DFT results

| crystal | case | method | remark | result |
|---|---|---|---|---|
| bare (10-10)-oriented GaN substrate | etch step COF2(g) → COF (on 1 Ga and 1 N) + F (on 1 Ga) (COF2 breaking its C-F bond), in-plane cell area of 0.99 nm² | r²SCAN+rVV10 | the saddle covers only a later part of the step; charges from the smooth valence density | transition-state Bader charge q of the reacting gallium atom 1.64 e; transition-state Bader charge q of the reacting nitrogen atom -1.43 e; transition-state Bader charge q of the reacting carbon atom 2.08 e; transition-state Bader charge q of the reacting fluorine atom -0.63 e |
| Sc-substituted bare GaN(10-10) (single Sc, nearest same-type top-layer site not bonded to the reaction site) | reaction NH3(g) → NH2* + H* (dissociative adsorption; NH2 goes to the Ga atom and H to the N atom) at two bonded surface atoms (bare Ga and bare N), surface supercell of 1.32 nm² | r²SCAN+rVV10 | - | transition-state Bader charge of the reacting Ga atom 1.66 e; transition-state Bader charge of the reacting H atom 0.50 e |
| GaAs(110), with one OH on each top Ga and one H on each top As | etch step *Ga + *OH + HF(g) → *Ga-F + H2O(g) (HF turning OH into H2O), 1.35 nm² cell | r²SCAN+rVV10 | the surface is metastable, as it has a lower form | transition-state Bader charge of the reacting Ga atom 1.14 e; transition-state Bader charge of the reacting O atom -1.28 e; transition-state Bader charge of the reacting F atom -0.81 e; transition-state Bader charge of the reacting H atom 0.68 e |